Calculated properties

With r2SCAN molecular dynamics, we obtain for the recoil ejection of SiF(NH2)2 from the surface of reconstructed NH$_2$- and NH-terminated amorphous Si$_3$N$_4$ surface with 5.2 HF/nm² added (recoil: 11.61 eV to whole SiF(NH$_2$)$_2$, direction: outward normal, surface attachment: 1 Si-N bond, depth of group's Si below highest atom: 1.87 Å, cell: 1.16 nm², temperature: 0 K, one trajectory) (remark: a learned potential made the glass) a kinetic energy of the SiF(NH2)2 along the normal (at 10.3 fs) of 10.10 eV, a kinetic energy of the SiF(NH2)2 along the normal (at 20.78 fs) of 7.94 eV, a kinetic energy of the SiF(NH2)2 along the normal (at 32.55 fs) of 5.87 eV, a kinetic energy of the SiF(NH2)2 along the normal (at 47.55 fs) of 3.84 eV, a kinetic energy of the SiF(NH2)2 along the normal (at 65.55 fs) of 2.26 eV and a kinetic energy of the SiF(NH2)2 along the normal (at 91.05 fs) of 1.35 eV.